First-principles data

According to r2SCAN+rVV10 with HSE06 band edges, the ThTe(110) (Pm3̄m)/CdZnTe₂(100) (P4̄m2) [zincblende (110)] interface (remark: this method failed a lab check: a barrier's change between two metals on one substrate) has an electron barrier of 0.580 eV and a hole barrier of 0.949 eV. According to r2SCAN+rVV10, F-43m GaAs(110) on F-43m BP(110) has a work of separation of 1.58 J/m², a shortest distance across of 2.06 Å and an interface dipole of -0.945 eV. According to HSE06 + SOC, an In₀.₈₇₅Al₀.₁₂₅As₀.₅P₀.₅/InP heterostructure grown on InP(001) has an electron barrier from the first layer into the second of 0.0603 eV, a hole barrier from the first layer into the second of 0.223 eV, a calculated first layer's gap of 1.10 eV and a calculated second layer's gap of 1.38 eV. At the r²SCAN level, a NiSi/Ga₂AsSb(001) Schottky junction shows an interface energy of 1.11 J/m². According to r2SCAN+rVV10, a film of HfN(100) (Fm3̄m) on GaSb(110) (F4̄3m) has a shortest distance across of 2.86 Å and an interface dipole of -2.53 eV. At the r2SCAN+rVV10 level, a film of OsAs₂(010) (Pnnm) on CuInS₂(101) (I4̄2d), fit 2 shows a work of separation of 0.958 J/m², a shortest distance across of 2.41 Å and an interface dipole of -0.290 eV. At the HSE06 + SOC level, an In₀.₄₃₇₅Ga₀.₅₆₂₅As/In₀.₆₈₇₅Al₀.₃₁₂₅P heterostructure grown on In₀.₅₆₂₅Ga₀.₄₃₇₅P(001) shows an electron barrier from the first layer into the second of 0.656 eV, a hole barrier from the first layer into the second of 0.695 eV, a calculated first layer's gap of 0.773 eV and a calculated second layer's gap of 2.12 eV. According to HSE06 with r2SCAN's spin-orbit shift, a GeS/ZrSeS van der Waals heterostructure has a calculated lower sheet's gap of 1.38 eV and a calculated upper sheet's gap of 2.38 eV. At the r2SCAN+rVV10 level, R-3m Pt2Te3(0001) on P63/mmc Zr3Al3C5(0001) shows a work of separation of 1.34 J/m², a shortest distance across of 2.71 Å and a contact potential of 1.89 eV. At the r2SCAN+rVV10 level, a film of CaMg₂Sb₂(0001) (P3̄m1) on Sb₂TeSe₂(0001) (R3m) shows a work of separation of 0.389 J/m² and a shortest distance across of 3.09 Å. According to r2SCAN+rVV10, I4/mmm MoSi2(001) on Pnma Ca3AsN(001), fit 2 (remark: this method failed a lab check: work of separation) has a work of separation of 1.09 J/m². At the r2SCAN+rVV10 with HSE06 band edges level, P41212 TeO2(100) on P42/m La2Pd2O5(111) shows a valence offset (film less substrate) of -0.916 eV and a conduction offset (film less substrate) of 0.349 eV. At the TASK level, trigonal SrBa₂O₃ (space group P3̄m1, No. 164) shows a calculated excess of the least direct gap over the band gap in TASK of 0.00 eV. At the r2SCAN+rVV10 with HSE06 band edges level, Fm-3m Pd(100) on P4/nmm LaCuOS(102) (remark: this method failed a lab check: a barrier's change between two metals on one substrate) shows an electron barrier of 2.14 eV and a hole barrier of 0.712 eV. At the r²SCAN level, a CaHf gate on ZrO₂ (remark: a learned potential made the glass; this method failed a lab check: effective work function on HfO₂) shows an effective work function of 3.53 eV. At the r2SCAN+rVV10 level, a film of HoRh(111) (Pm3̄m) on Co(0001) (P6₃/mmc) shows a work of separation of 3.55 J/m², a shortest distance across of 2.51 Å and a contact potential of -1.03 eV. At the r2SCAN+rVV10 level, Mo(110) on ZnTiO3(10−14) (ilmenite structure) shows a spacing of 1.40 Å. According to r2SCAN+rVV10, a film of Zr(0001) (P6₃/mmc) on Si₃N₄(101̄0) (P31c) has a shortest distance across of 2.12 Å and an interface dipole of -1.59 eV. At the r2SCAN+rVV10 with HSE06 band edges level, the TbVO₄(100) (I4₁/amd)/HfGeO₄(112) (I4₁/a) heterojunction (remark: 4f levels left out) shows a valence offset (film less substrate) of -0.389 eV and a conduction offset (film less substrate) of -2.18 eV. According to r2SCAN+rVV10 with HSE06 band edges, the AlAs(110) (F4̄3m)/SrHfO₃(001) (Pnma) heterojunction has a valence offset (film less substrate) of 3.42 eV and a conduction offset (film less substrate) of -0.341 eV. At the r2SCAN+rVV10 with HSE06 band edges level, the SrTl(111) (Pm3̄m)/ScAl₃C₃(0001) (P6₃/mmc) interface (remark: this method failed a lab check: a barrier's change between two metals on one substrate) shows an electron barrier of 0.458 eV and a hole barrier of 0.272 eV. According to r2SCAN+rVV10, the Ir(100)–1L-MoSSe (Se side down) interface has a unrelaxed work of separation of 1.62 J/m², a spacing of 2.39 Å, a work function of the contact of 5.75 eV and a change of vacuum level on adding the sheet of -0.474 eV. According to r2SCAN+rVV10 with HSE06 band edges, Pnma ThS2(100) on C2/m Ga2O3(100) has a valence offset (film less substrate) of 0.796 eV and a conduction offset (film less substrate) of -1.72 eV. According to r2SCAN+rVV10, a film of PtSb(101̄0) (P6₃/mmc) on Cu(111) (Fm3̄m), fit 4 has a work of separation of 1.71 J/m², a shortest distance across of 2.40 Å and a contact potential of -0.312 eV. At the r2SCAN+rVV10 with HSE06 band edges level, the Pt(110) (Fm3̄m)/LuVO₄(100) (I4₁/amd) interface (remark: this method failed a lab check: a barrier's change between two metals on one substrate) shows an electron barrier of 0.896 eV and a hole barrier of 3.53 eV. At the HSE06 + SOC level, an InP/In₀.₆₈₇₅Al₀.₃₁₂₅P heterostructure grown on AlP₀.₅₆₂₅Sb₀.₄₃₇₅(110) shows an electron barrier from the first layer into the second of 0.361 eV, a hole barrier from the first layer into the second of 0.268 eV, a calculated first layer's gap of 1.43 eV and a calculated second layer's gap of 2.06 eV. At the r2SCAN+rVV10 level, a ZrSe₂/PtTe₂ van der Waals heterostructure (remark: unreliable, as it has next to no gap) shows a binding energy of 15.0 meV/Å², a spacing of 3.50 Å and an interface dipole of 0.298 eV. According to r2SCAN+rVV10, Fm-3m Pt(111) on P63/mmc MoTe2(0001) (remark: this method failed a lab check: work of separation) has a work of separation of 1.30 J/m². According to r2SCAN+rVV10, a film of Zr₉S₂(001) (I4₁/amd) on RbN₃(001) (I4/mcm) (remark: this method failed a lab check: work of separation) has a work of separation of 2.20 J/m². At the r2SCAN+rVV10 level, a ZnPS₃/MoS₂ van der Waals heterostructure shows a binding energy of 16.0 meV/Å², a spacing of 3.41 Å and an interface dipole of -0.0973 eV. According to r2SCAN+rVV10 with HSE06 band edges, Pm-3m CuAu3(100) on P4/nmm BiOF(001) (remark: this method failed a lab check: a barrier's change between two metals on one substrate) has an electron barrier of 1.07 eV and a hole barrier of 3.14 eV. At the HSE06 + SOC level, a Si₀.₀₉₃₇₅Ge₀.₉₀₆₂₅/Si₀.₂₁₈₇₅Ge₀.₇₈₁₂₅ heterostructure grown on Si₀.₀₉₃₇₅Ge₀.₉₀₆₂₅(001) shows an electron barrier from the first layer into the second of -0.0272 eV, a hole barrier from the first layer into the second of 0.0804 eV, a calculated first layer's gap of 0.811 eV and a calculated second layer's gap of 0.864 eV.